DFT results

Within HSE06, the (10-11) facet of intermetallic La<sub>4</sub>InGa<sub>2</sub> (space group R-3m) (t<sub>film</sub> = 4.5 Å) (remark: doubtful: it includes the strain energy of another functional's geometry) is found to have a surface energy γ of 0.8 J/m^2.
Within r2SCAN+SOC, the (100) surface of VSiSb (space group P4/nmm) (3.5 Å film) is found to have a surface energy γ of 1.3 J/m^2.
Within r2SCAN+SOC, the (001) facet of intermetallic Ir<sub>2</sub>RhAl<sub>8</sub> (space group Immm) (t<sub>film</sub> = 5.7 Å) (remark: doubtful: it includes the strain energy of another functional's geometry) is found to have a surface energy γ of 1.8 J/m^2.
The (110) surface of Zr2InAl (space group P4/mmm) (8.6 Å film) was studied in HSE06 (remark: doubtful: it includes the strain energy of another functional's geometry), where its surface energy γ equals 1.5 J/m^2.
The (100) facet of CsTl<sub>2</sub>NbTe<sub>4</sub> (cesium thallium niobium telluride) (space group I-42m) (t<sub>film</sub> = 20.5 Å) was studied in r2SCAN, where its surface energy γ equals 0.2 J/m^2.
The (100) facet of lanthanum(III) selenide (space group P2<sub>1</sub>/m) (t<sub>film</sub> = 8.2 Å) was studied in LDA (remark: doubtful: it includes the strain energy of another functional's geometry), where its surface energy γ equals 0.6 J/m^2.
Within rev-vdW-DF2, the (11-20) facet of In<sub>3</sub>Se (indium selenide) (space group R-3m) (t<sub>film</sub> = 3.9 Å) (remark: doubtful: it includes the strain energy of another functional's geometry) is found to have a surface energy γ of 0.4 J/m^2.
Within PBEsol, the (010) facet of intermetallic Co<sub>6</sub>Ni<sub>3</sub>Cu (space group Amm2) (t<sub>film</sub> = 12.3 Å) is found to have a surface energy γ of 2.9 J/m^2.
Within vdW-DF3-opt2, the (110) facet of Ti<sub>2</sub>FePtSb<sub>2</sub> (titanium iron platinum antimonide) (space group I-42d) (t<sub>film</sub> = 8.5 Å) (remark: doubtful: it includes the strain energy of another functional's geometry) is found to have a surface energy γ of 1.8 J/m^2.
Within HSE06, the (100) facet of intermetallic BaAgSn (space group P4/nmm) (t<sub>film</sub> = 4.9 Å) (remark: doubtful: it includes the strain energy of another functional's geometry) is found to have a surface energy γ of 0.5 J/m^2.
The (110) facet of intermetallic CoPtZn<sub>2</sub> (space group Fm-3m) (t<sub>film</sub> = 6.2 Å) was studied in HSE06 (remark: doubtful: it includes the strain energy of another functional's geometry), where its surface energy γ equals 0.3 J/m^2.
The (0001) surface of Fe2Co3 (space group R-3m) (12.1 Å film) was studied in SevenNet-l3i5 (machine-learned potential), where its surface energy γ equals 2.5 J/m^2.
The (100) facet of NaBaAgSnSe<sub>4</sub> (space group I-4) (t<sub>film</sub> = 7.4 Å) was studied in mBEEF (remark: doubtful: it includes the strain energy of another functional's geometry), where its surface energy γ equals 0.2 J/m^2.
Within PET-OMat-S (machine-learned potential), the (100) surface of Cd3SnSe4 (space group I-42m) (15.6 Å film) is found to have a surface energy γ of 0.5 J/m^2.
The (0001) facet of intermetallic YPt<sub>2</sub>Pd<sub>3</sub> (space group R-3m) (t<sub>film</sub> = 21.1 Å) was studied in HSE06 (remark: doubtful: it includes the strain energy of another functional's geometry), where its surface energy γ equals 1.5 J/m^2.
The (110) facet of intermetallic TaCoNiAl (space group F-43m) (t<sub>film</sub> = 6.3 Å) was studied in LDA (remark: doubtful: it includes the strain energy of another functional's geometry), where its surface energy γ equals 2.3 J/m^2.
Within WC, the (010) facet of intermetallic FePt<sub>3</sub>Cu<sub>2</sub> (space group Cmmm) (t<sub>film</sub> = 17.5 Å) (remark: doubtful: it includes the strain energy of another functional's geometry) is found to have a surface energy γ of 2.3 J/m^2.
The (001) facet of AgCuF<sub>3</sub> (silver copper fluoride) (space group Pnma) (t<sub>film</sub> = 11.0 Å) was studied in SevenNet-0 (machine-learned potential), where its surface energy γ equals 0.2 J/m^2.
the (11-20) RbLi2YCl6 surface (space group R-3) (d_slab = 13.0 Å) was studied in optB86b-vdW (remark: doubtful: it includes the strain energy of another functional's geometry), where its surface energy γ equals 0.3 J/m^2.
The (11-20) facet of BaV<sub>2</sub>F<sub>6</sub> (barium vanadium fluoride) (space group P-31m) (t<sub>film</sub> = 5.5 Å) was studied in CHGNet 0.3.0 (machine-learned potential) (remark: not the ground state), where its surface energy γ equals 0.4 J/m^2.
Within PBEsol, the (101) facet of intermetallic Zr<sub>2</sub>TiGa<sub>2</sub> (space group P4/mbm) (t<sub>film</sub> = 9.9 Å) is found to have a surface energy γ of 2.1 J/m^2.
The (100) facet of CoGaGe (cobalt gallium germanide) (space group P4/nmm) (t<sub>film</sub> = 3.9 Å) was studied in SevenNet-l3i5 (machine-learned potential), where its surface energy γ equals 0.9 J/m^2.
The (001) facet of intermetallic Mg<sub>4</sub>Co (space group C2/c) (t<sub>film</sub> = 3.9 Å) was studied in PBEsol, where its surface energy γ equals 0.9 J/m^2.
Within PBEsol, the (110) facet of Sr<sub>4</sub>PbS<sub>5</sub> (strontium lead sulfide) (space group I4/m) (t<sub>film</sub> = 20.0 Å) is found to have a surface energy γ of 0.7 J/m^2.
Within r2SCAN, the (001) surface of RhSnTe (space group P21/c) (12.0 Å film) is found to have a surface energy γ of 0.8 J/m^2.
Within SG4, the (100) surface of LaRuIrB2 (space group I-4m2) (3.9 Å film) is found to have a surface energy γ of 2.3 J/m^2.
Within HISS, the (101) surface of LiYS2 (space group I41/amd) (9.7 Å film) (remark: doubtful: it includes the strain energy of another functional's geometry) is found to have a surface energy γ of 0.5 J/m^2.
Within r2SCAN+SOC, the (100) facet of intermetallic NbW<sub>2</sub>Mo<sub>3</sub> (space group Cmmm) (t<sub>film</sub> = 9.0 Å) is found to have a surface energy γ of 3.1 J/m^2.
The (100) surface of AgPS (space group Pnma) (17.7 Å film) was studied in SevenNet-0 (machine-learned potential), where its surface energy γ equals 0.1 J/m^2.
The (11-20) facet of SrBiO<sub>3</sub> (strontium bismuth oxide) (space group R-3) (t<sub>film</sub> = 9.1 Å) was studied in HSE06, where its surface energy γ equals 0.5 J/m^2.
The (100) surface of Ag4Cu3 (space group I4mm) (4.2 Å film) was studied in HSE06 (remark: doubtful: it includes the strain energy of another functional's geometry), where its surface energy γ equals 1.1 J/m^2.
The (10-10) surface of ScIrGa (space group P-62m) (6.1 Å film) was studied in r2SCAN+SOC, where its surface energy γ equals 1.7 J/m^2.